Calculated properties

H interstitial in amorphous In-Zn-O (In:Zn = 1:1), mean value over samples
functional: DD-PBE0
remark: a learned potential made the glass; not checked against measurements
charge transition level ε(+1/-1) below the CBM using the lowest-energy site of each charge state (-1 state restricted to the hydride): -0.82 eV